DFT results

Crystal & Space group & System & Method & Remark & Result \\
\hline
SrMnP & #129 & Re$_{\mathrm{Mn}}$ center, substituted fraction x = 1/8 & DFT-r2SCAN & doubtful & density of states within about 0.4 eV of the Fermi level 0.510 states/eV per atom; spin polarisation near the Fermi level -21.07 %; net spin moment of the cell 15.8 μB; largest spin moment on one atom 3.240 μB \\
Ti$_2$TaNbC$_3$ & #160 & - & DFT-PBEsol & - & density of states within about 0.4 eV of the Fermi level 0.552 states/eV per atom \\
Pt4Pd3 & Immm & - & DFT-HSE06 & - & density of states within about 0.4 eV of the Fermi level 1.232 states/eV per atom \\
Ca2Ir3PdGe4 & P-4m2 & neutral Ge interstitial, 30-atom cell & optPBE-vdW & - & density of states within about 0.4 eV of the Fermi level 0.481 states/eV per atom \\
TaTe$_2$Br$_2$ & #12 & I$_{\mathrm{Te}}$ center (4-fold site), substituted fraction x = 1/16 & rVV10 & - & density of states within about 0.4 eV of the Fermi level 0.319 states/eV per atom \\
BaO$_2$F & #160 & S$_{\mathrm{O}}$ center (4-fold site), substituted fraction x = 1/16 & DFT-PBEsol & - & density of states within about 0.4 eV of the Fermi level 0.611 states/eV per atom \\
SrRh$_2$SiAs & #107 & neutral H$_{\mathrm{i}}$ center, simulation box of 25 atoms & DFT-PBEsol & - & density of states within about 0.4 eV of the Fermi level 0.521 states/eV per atom \\
Ca$_3$Mg$_4$Sc & #123 & Ba$_{\mathrm{Ca}}$ center (next to 5 Ca, 8 Mg and 1 Sc), substituted fraction x = 1/12 & DFT (LDA) & - & density of states within about 0.4 eV of the Fermi level 0.917 states/eV per atom \\
HfW$_2$ & #194 & Mn$_{\mathrm{W}}$ center (6-fold site), substituted fraction x = 1/24 & DFT-HSE06 & - & density of states within about 0.4 eV of the Fermi level 0.367 states/eV per atom \\
WMo$_2$Ga & #131 & - & DFT-HSE06 & - & density of states within about 0.4 eV of the Fermi level 0.356 states/eV per atom; shear modulus (Hill average) 139.8 GPa; Young's modulus (Hill average) 356.4 GPa; elastic constant C11 501.1 GPa; elastic constant C12 151.9 GPa; elastic constant C13 134.8 GPa \\
SrYPb$_6$ & #225 & neutral V$_{\mathrm{Sr}}$ center, simulation box of 32 atoms & HLE17 & - & density of states within about 0.4 eV of the Fermi level 0.517 states/eV per atom \\
Pd2BiO4 & P-1 & In substituting for Bi, 1 in 4 & DFT-r2SCAN & - & density of states within about 0.4 eV of the Fermi level 0.198 states/eV per atom \\
AlB2-type CrB$_2$ & #191 & Ga$_{\mathrm{Cr}}$ center, substituted fraction x = 1/8 & DFT-HSE06 & - & density of states within about 0.4 eV of the Fermi level 0.162 states/eV per atom; spin polarisation near the Fermi level 11.31 %; net spin moment of the cell 16.25 μB; largest spin moment on one atom 2.479 μB \\
Lu4Te2SeS & P2/m & - & DFT (LDA) & - & density of states within about 0.4 eV of the Fermi level 0.392 states/eV per atom \\
Ta$_2$Rh$_3$Ni$_3$ & #47 & neutral Ni$_{\mathrm{Rh}}$ center (site 1 of 3), simulation box of 32 atoms & DFT-r2SCAN & - & density of states within about 0.4 eV of the Fermi level 0.470 states/eV per atom \\
Ni$_6$Zn$_2$C & #123 & B$_{\mathrm{C}}$ center, substituted fraction x = 1/4 & DFT-r2SCAN & - & density of states within about 0.4 eV of the Fermi level 0.644 states/eV per atom \\
RuCo$_2$Ni$_3$Al$_6$ & #107 & - & DFT (LDA) & - & density of states within about 0.4 eV of the Fermi level 0.528 states/eV per atom; largest spin moment on one atom 0.001 μB \\
Ta3WS6Se2 & Imm2 & neutral Se vacancy, 24-atom cell & HSE06+D3(BJ) & - & density of states within about 0.4 eV of the Fermi level 0.260 states/eV per atom \\
PdIn$_2$ & #140 & neutral V$_{\mathrm{Pd}}$ center, simulation box of 24 atoms & rSCAN & - & density of states within about 0.4 eV of the Fermi level 0.416 states/eV per atom \\
Ti$_3$PtSi$_4$ & #6 & neutral V$_{\mathrm{Pt}}$ center, simulation box of 32 atoms & vdW-DF2 & - & density of states within about 0.4 eV of the Fermi level 0.607 states/eV per atom \\
La$_2$ScPt$_3$Si$_4$ & #115 & - & DFT-PBEsol & - & density of states within about 0.4 eV of the Fermi level 0.436 states/eV per atom \\
SrAu$_4$Sb & #216 & neutral O$_{\mathrm{i}}$ center, simulation box of 24 atoms & OFR2 & - & density of states within about 0.4 eV of the Fermi level 0.303 states/eV per atom \\
TiRh3 & Pm-3m & Lu substituting for Ti, 25% Lu & DFT-r2SCAN & - & density of states within about 0.4 eV of the Fermi level 0.876 states/eV per atom \\
WMo$_2$CrN$_4$ & #187 & P$_{\mathrm{N}}$ center (next to 3 Mo and 3 W), substituted fraction x = 1/16 & N12 & - & density of states within about 0.4 eV of the Fermi level 0.591 states/eV per atom \\